Computed values

1. a-Al₂O₃/a-SiO₂ stack, Al atom (bonded to 6 O at 1.85 to 2.13 Å; 1.3 Å into the amorphous Al2O3 from the interface) in a stack: PBEsol ΔSCF on HSE06 geometries (remark: atoms' shifts narrowly missed their lab check; one small model of the interface; the frozen core made Al's shifts 12% off in test molecules) Al 2p binding energy shift relative to the average inside the amorphous Al₂O₃ 0.41 eV, initial-state Al 2p core-level shift with respect to the average line position inside the a-Al₂O₃ 0.44 eV, electronic relaxation contribution to the Al 2p BE shift from the average over interior aluminum atoms of the amorphous Al₂O₃ -0.03 eV
2. sapphire (aluminum oxide), (N_O + Ge_Al) complex, charge 0, atom: Al with 1 N at 1.85 Å and 5 O at 1.87 to 2.00 Å, 1.9 Å from the defect: r2SCAN ΔSCF (remark: such values missed their lab check, which had only other elements) Al 2p core-level shift relative to the perfect crystal -0.59 eV, initial-state component of the aluminum 2p XPS chemical shift, referenced to the defect-free host -0.48 eV, final-state contribution to the Al 2p core-level shift relative to the perfect crystal -0.11 eV
3. wurtzite AlN in P63mc, P on N's site, charge 0, atom: Al with 3 N at 1.87 to 1.88 Å and 1 P at 2.18 Å, 2.2 Å from the defect: HSE06 ΔSCF on r2SCAN geometries (remark: such values missed their lab check, which had only other elements) Al 2p core-level shift relative to the perfect crystal -0.48 eV
4. a-Al₂O₃/a-InGaZnO₄ stack, Al atom (bonded to 4 O at 1.74 to 1.81 Å; 3.0 Å from the defect's centre; 1.3 Å into the amorphous Al2O3 from the interface) at an O vacancy (charge +2; 2.0 Å into the amorphous Al2O3 from the interface) in a stack: r2SCAN ΔSCF on HSE06 geometries (remark: atoms' shifts narrowly missed their lab check; one small model of the interface; includes a wider rearrangement of the stack; the frozen core made Al's shifts 12% off in test molecules; not converged with the cell's size) Al 2p XPS peak shift toward higher binding energy from the average position inside the amorphous Al₂O₃ before the defect is introduced 0.54 eV